Simulation summary

Q: What does PBEsol ΔSCF on r2SCAN+rVV10 geometries give for a surface Ru atom (bonded to 9 Ru, and to 2 C of the adsorbate; 0.1 Å below the adsorbate-free surface's top heavy atom; one of 3 alike) beside the adsorbed product of the step C5H5* → C5H4* + H* (earlier: Cp is adsorbed alone) on bare Ru(0001) (coverage 0.99 per nm²) (remark: its lab check passed, but had no case like this; the product may have lower forms)?
A: The core-level Ru 3d5/2 binding energy (from the Fermi level, calibrated to one measured line) is 279.81 eV and the core-level Ru 3d5/2 binding-energy shift (relative to the substrate's own line) is -0.19 eV.